Compound  Space group  Case  Method  Remark  Surface formation energy [J/m2]
Sc2GaGeO2  P-4m2  (114) surface  DFT (PBEsol)  -  1.17
(001)-oriented Cs2WO6Te surface  Pnma, orthorhombic  -  r2SCAN meta-GGA  -  0.20
aluminum hafnium molybdenum oxide AlHfMo3O8  P6_3mc, hexagonal  (0001) facet  r2SCAN+U  may be polar  1.65
strontium nickel oxide SrNiO3  R32, rhombohedral  (11-26) facet, ISPIN = 1  r2SCAN+U+rVV10  may be polar  1.50